Computed values

## Ba4Zr3TiO12 (space group P4/mmm, No. 123)
G0W0 from r2SCAN results
G0W0 Fermi surface complexity factor for electrons: 1.8
G0W0 electron effective mass along the lightest direction: 0.57 mₑ
assured G₀W₀ conduction-band complexity factor: 1.8
assured conduction-band density of states effective mass in the G0W0 approximation: 1.26 mₑ